## Cs2Pt3Se4 (Fmmm), neutral Se vacancy, Se-rich
r²SCAN+rVV10 results
energy of formation: 2.7 eV